Simulation summary

crystal, case, method, result
antipolar Pbca-HfO₂ with 12.5% of the host cations replaced by tellurium, "zero stress, one Hf₂₈Te₄O₆₄ special quasirandom structure (SQS)", r²SCAN+rVV10, average QTAIM atomic charge of Te 2.48 e; average QTAIM atomic charge of Hf 2.73 e; average QTAIM atomic charge of O -1.35 e
antipolar Pbca-HfO₂ with 6.25% of the host cations replaced by tellurium, "zero stress, one Hf₃₀Te₂O₆₄ special quasirandom structure (SQS)", r²SCAN+rVV10, average QTAIM atomic charge of Te 2.48 e; average QTAIM atomic charge of Hf 2.73 e; average QTAIM atomic charge of O -1.36 e
antipolar orthorhombic (Pbca) ZrO2 with Te on 3.12% of the cation sites, "stress-free, one quasi-random Zr31TeO64 cell", r²SCAN+rVV10, average QTAIM atomic charge of Te 2.48 e; average QTAIM atomic charge of Zr 2.69 e; average QTAIM atomic charge of O -1.34 e
polar orthorhombic (Pca21) Hf0.5Zr0.5O2 with Te on 12.5% of the cation sites, "stress-free, one quasi-random Hf14Zr14Te4O64 cell", r²SCAN+rVV10, average QTAIM atomic charge of Te 2.47 e; average QTAIM atomic charge of Hf 2.73 e; average QTAIM atomic charge of Zr 2.69 e; average QTAIM atomic charge of O -1.34 e